DFT results

compound; symmetry; functional; remark; KHfCl3–KHfBr3 mixing energy (P63/mmc endmembers as reference) [meV atom⁻¹]
K2Hf2Br5Cl; Amm2; MS-B86bl; doubtful: it includes the strain energy of another functional's geometry; -1.464